At the LC-ωPBE level, an As_2O≡Ga• centre near the interface of Al2O3 on Ga-terminated GaAs(001) (0.5 Å into the GaAs from interface 2, the lower cation-terminated (001) face of GaAs against Al2O3, total charge 0, reaction: Ga• + HF → Ga-F + H) (remark: one path at one site in one model; the released atom ends up bonded, not free; not checked against measurements) shows a forward barrier of 0.12 eV, a reverse barrier of 1.19 eV and a reaction energy (final less initial state) of -1.07 eV. At the RPBE level, regular network Ga-O bond near the interface of a-InGa3Zn2O8 with an a-Al2O3 overlayer (0.9 Å into the amorphous InGa3Zn2O8 from interface 2, total charge 0, reaction: Ga-O + H2O → Ga-OH + H-O) (remark: one path at one site in one model; the reactants have a lower arrangement; not checked against measurements) shows a forward barrier of 0.15 eV and a reaction energy (final less initial state) of -0.57 eV. According to HISS, an N dangling bond (backed by two Si) near the interface of Si3N4 on the polar faces of GaN (2.4 Å into the amorphous Si3N4 from interface 2, the N face, (000-1), of GaN against Si3N4, total charge +1, reaction: N-H + H on an anion → bare N + H2) (remark: one path at one site in one model; not checked against measurements) has a forward barrier of 3.42 eV. At the HSE06 level, a Si dangling bond backed by two Si and one O near the SiO2/Si0.75Ge0.25(001) interface, with the Si0.75Ge0.25 strained to Si (0.7 Å into the Si0.75Ge0.25 from interface 2, total charge -1, reaction: Si-H + H in a bond of the channel → bare Si + H2) (remark: one path at one site in one model; the bonds that change differ from those named; this method missed its lab check) shows a forward barrier of 1.05 eV. According to HISS, a Si dangling bond (backed by three Si) near the interface of HfO2/SiO2 on Si(001) (0.6 Å into the Si from interface 4, the lower (001) face of Si against SiO2, total charge 0, reaction: Si• + NH3 → Si-NH2 + H) (remark: one path at one site in one model; the bonds that change differ from those named; the released atom ends up bonded, not free; not checked against measurements) has a forward barrier of 1.57 eV. According to HISS, regular network O atom close to the interface in model 2 of amorphous SiO2 on amorphous InGaZnO4 (1.3 Å into the amorphous InGaZnO4 from interface 2, total charge +1, reaction: O-H → H on another O, sought towards the channel's middle) (remark: one path at one site in one model; not checked against measurements) has a forward barrier of 1.47 eV, a reverse barrier of 0.41 eV and a reaction energy (final less initial state) of 1.07 eV. According to HISS, regular silicon-silicon bond near the interface of Si4O5N2 on Si(001) (0.1 Å into the amorphous Si4O5N2 from interface 2, total charge 0, reaction: Si-Si + H2 → Si-H + H-Si) (remark: one path at one site in one model; more than one step, with one saddle converged; not checked against measurements) has a forward barrier of 2.31 eV and a reverse barrier of 1.22 eV. At the HSE06 level, regular O atom near the a-Al2O3/a-InGaZnO4 interface (2.4 Å into the amorphous InGaZnO4 from interface 1, total charge +1, reaction: O-H → H on another O, sought towards the channel's middle) (remark: one path at one site in one model; may include a change elsewhere in the stack; not checked against measurements) shows a forward barrier of 0.21 eV. According to r2SCAN, a three-Ga-backed N dangling-bond trap near the Al2O3-on-GaN(0001) interface (1.1 Å into the GaN from interface 2, the N face, (000-1), of GaN against Al2O3, total charge 0, reaction: N-H + H′2 → N-H′ + HH′) (remark: one path at one site in one model; not checked against measurements) has a forward barrier of 1.86 eV, a reverse barrier of 1.86 eV and a reaction energy (final less initial state) of 0.00 eV. According to RPBE, an ordinary bond between two Si atoms near the SiO2/Si(001) boundary in model 3 (1.6 Å into the Si from interface 1, total charge 0, reaction: Si-Si + HF → Si-F + H-Si) (remark: one path at one site in one model; an end point may not be fully relaxed; not checked against measurements) has a forward barrier of 1.79 eV, a reverse barrier of 1.80 eV and a reaction energy (final less initial state) of -0.02 eV. At the r2SCAN level, an N dangling bond (backed by two Al and one Ga) near the interface of Si3N4 on the polar faces of Al0.25Ga0.75N (0.8 Å into the Al0.25Ga0.75N from interface 2, the N face, (000-1), of Al0.25Ga0.75N against Si3N4, total charge 0, reaction: N-H + H′2 → N-H′ + HH′) (remark: one path at one site in one model; an end point may not be fully relaxed; more than one step, with one saddle converged; not checked against measurements) shows a forward barrier of 0.86 eV. At the HISS level, an O dangling bond (backed by two Hf) near the interface of amorphous HfO2 on monolayer WS2 (1.1 Å into the amorphous HfO2 from interface 2, total charge 0, reaction: O-H + H′2 → O-H′ + HH′) (remark: one path at one site in one model; not checked against measurements) shows a forward barrier of 3.05 eV, a reverse barrier of 3.06 eV and a reaction energy (final less initial state) of 0.00 eV. According to RPBE, an O vacancy near the interface of amorphous HfO2 on amorphous In3GaZn2O8 (1.4 Å into the amorphous HfO2 from interface 2, total charge 0, reaction: the O vacancy + H2 → 2 H on its cations) (remark: one path at one site in one model; the H2 is bound to the site; the start is hardly a minimum; not checked against measurements) has a forward barrier of 0.05 eV and a reaction energy (final less initial state) of -1.05 eV. According to HISS, near-interface oxygen vacancy in a-HfO2/a-InGaZn4O7 (0.9 Å into the amorphous InGaZn4O7 from interface 2, total charge +1, reaction: H in the O vacancy → the vacancy + H on a nearby anion) (remark: one path at one site in one model; not checked against measurements) has a forward barrier of 1.37 eV, a reverse barrier of 1.36 eV and a reaction energy (final less initial state) of 0.01 eV. According to HISS, a Si dangling bond (backed by two Si and one Ge, a centre of the Pb family) near the interface of SiO2 on fully strained Si0.5Ge0.5(001) (a∥ = a_Si) (0.9 Å into the Si0.5Ge0.5 from interface 1, total charge +1, reaction: Si-H + H on an anion → bare Si + H2) (remark: one path at one site in one model; the reactants have a lower arrangement; the same calculation in HSE06 missed its lab check) has a forward barrier of 0.74 eV and a reaction energy (final less initial state) of 0.56 eV. According to RPBE, a regular Al-O bond near the interface of Al2O3 on As-terminated In0.5Ga0.5As(001) (1.0 Å into the amorphous Al2O3 from interface 1, the upper As-terminated (001) face of In0.5Ga0.5As against Al2O3, total charge 0, reaction: Al-O + HF → Al-F + H-O) (remark: one path at one site in one model; the bonds that change differ from those named; not checked against measurements) has a forward barrier of 1.19 eV, a reverse barrier of 0.83 eV and a reaction energy (final less initial state) of 0.36 eV. At the HSE06 level, a C dangling bond (backed by three Si) near the interface of SiO2 on the polar faces of 4H-SiC (0.8 Å into the 4H-SiC from interface 2, the C face, (000-1), of 4H-SiC against SiO2, total charge 0, reaction: C• + H2O → C-OH + H) (remark: one path at one site in one model; not checked against measurements) shows a forward barrier of 2.43 eV, a reverse barrier of 0.87 eV and a reaction energy (final less initial state) of 1.56 eV. At the r2SCAN level, an O3≡Ge• dangling bond near the GeO2/Ge(001) interface (3.7 Å into the amorphous GeO2 from interface 2, total charge 0, reaction: Ge-H → bare Ge + H on a nearby anion) (remark: one path at one site in one model; not checked against measurements) shows a forward barrier of 1.05 eV, a reverse barrier of 0.05 eV and a reaction energy (final less initial state) of 1.00 eV. At the LC-ωPBE level, an N dangling bond (backed by two Si) near the interface of Si3N4 on Si(001) (0.4 Å into the Si from interface 1, total charge 0, reaction: N• + H2 → N-H + H) (remark: one path at one site in one model; the released atom ends up bonded, not free; the reactants have a lower arrangement; not checked against measurements) shows a forward barrier of 0.50 eV. According to HISS, regular network Si-O bond near the interface of a-SiO2 with an a-La2O3 overlayer (2.7 Å into the amorphous SiO2 from interface 1, total charge 0, reaction: Si-O + H2 → Si-H + H-O) (remark: one path at one site in one model; may include a change elsewhere in the stack; not checked against measurements) has a forward barrier of 1.98 eV, a reverse barrier of 1.99 eV and a reaction energy (final less initial state) of -0.01 eV. According to HISS, O-vacancy defect near the interface between Al2O3 and Ge(001) (0.4 Å into the amorphous Al2O3 from interface 1, the upper (001) face of Ge against Al2O3, total charge 0, reaction: among the atoms of the O vacancy + H2, a step that breaks Ge-H, Ge-H and Al-O and forms Ge-H, Ge-H, Ge-O, O-Al, Al-O and Al-H) (remark: one path at one site in one model; a more direct path may be much lower; not checked against measurements) has a forward barrier of 1.60 eV and a reverse barrier of 0.84 eV. According to RPBE, near-interface oxygen vacancy in a-HfO2/a-InGaZnO4 (1.5 Å into the amorphous HfO2 from interface 2, total charge 0, reaction: the O vacancy + H2 → 2 H on its cations) (remark: one path at one site in one model; the reactants have a lower arrangement; not checked against measurements) has a forward barrier of 0.47 eV and a reaction energy (final less initial state) of -0.40 eV. At the RPBE level, silicon dangling bond backed by one germanium, one oxygen and one silicon atom near the interface of HfO2/SiO2 on Si0.75Ge0.25(001) strained to the silicon lattice (0.6 Å into the Si0.75Ge0.25 from interface 1, the upper (001) face of Si0.75Ge0.25 against SiO2, total charge 0, reaction: Si• + H2 → Si-H + H) (remark: one path at one site in one model; the released atom ends up bonded, not free; the same calculation in HSE06 missed its lab check) shows a forward barrier of 0.77 eV. According to RPBE, near-interface oxygen vacancy in a-HfO2/a-SiO2 (2.0 Å into the amorphous HfO2 from interface 1, total charge 0, reaction: among the atoms of the O vacancy + H2, a step that breaks Hf-H, Hf-O, Hf-H, Hf-O, Hf-O and Hf-H and forms Hf-O, Hf-H, Hf-O, Hf-O, Hf-O, Hf-O, Hf-H, Hf-H and O-Si) (remark: one path at one site in one model; a more direct path may be much lower; may include a change elsewhere in the stack; the start was held apart, and is no minimum; a doubtful saddle; no saddle lies above both ends; the start differs between HSE06 and r2SCAN; not checked against measurements) has a forward barrier of 0.00 eV. At the HSE06 level, the •Ga≡N3 defect near the interface of SiO2 on polar-face Al0.25Ga0.75N (0.6 Å into the Al0.25Ga0.75N from interface 1, the metal face, (0001), of Al0.25Ga0.75N against SiO2, total charge +1, reaction: Ga-H + H on an anion → bare Ga + H2) (remark: one path at one site in one model; the reactants have a lower arrangement; not checked against measurements) shows a forward barrier of 0.37 eV and a reaction energy (final less initial state) of 0.26 eV. At the HSE06 level, near-interface oxygen vacancy in a-HfO2/a-InGa3Zn2O8 (1.7 Å into the amorphous InGa3Zn2O8 from interface 2, total charge +2, reaction: H in the O vacancy + H on a nearby anion → the vacancy + H2) (remark: one path at one site in one model; not checked against measurements) shows a forward barrier of 0.70 eV, a reverse barrier of 0.45 eV and a reaction energy (final less initial state) of 0.25 eV. At the HISS level, a V_O defect in the vicinity of the interface between HfO2/SiO2 and Si0.5Ge0.5(001) coherently strained to Si (0.3 Å into the Si0.5Ge0.5 from interface 1, the upper (001) face of Si0.5Ge0.5 against SiO2, total charge 0, reaction: Si-Si + H2 → Si-H + H-Si) (remark: one path at one site in one model; not checked against measurements) shows a forward barrier of 2.56 eV, a reverse barrier of 1.79 eV and a reaction energy (final less initial state) of 0.77 eV. According to HSE06, near-interface oxygen vacancy in a-Al2O3/a-In3GaZn2O8 (5.1 Å into the amorphous Al2O3 from interface 2, total charge +2, reaction: H in the O vacancy + H on a nearby anion → the vacancy + H2) (remark: one path at one site in one model; the H2 is bound to the site; an end point may not be fully relaxed; not checked against measurements) has a forward barrier of 1.01 eV, a reverse barrier of 0.07 eV and a reaction energy (final less initial state) of 0.94 eV. At the HSE06 level, an O vacancy near the interface of Hf0.5Zr0.5O2/SiO2 on Si(001) (0.1 Å into the amorphous Hf0.5Zr0.5O2 from interface 2, the first interface of SiO2 with Hf0.5Zr0.5O2, total charge +1, reaction: H in the O vacancy → the vacancy + H on a nearby anion) (remark: one path at one site in one model; not checked against measurements) shows a forward barrier of 1.80 eV. At the r2SCAN level, near-interface oxygen vacancy in a-HfO2/a-In2O3 (1.0 Å into the amorphous HfO2 from interface 1, total charge +1, reaction: H in the O vacancy → the vacancy + H on a nearby anion) (remark: one path at one site in one model; not checked against measurements) shows a forward barrier of 1.56 eV, a reverse barrier of 1.53 eV and a reaction energy (final less initial state) of 0.03 eV.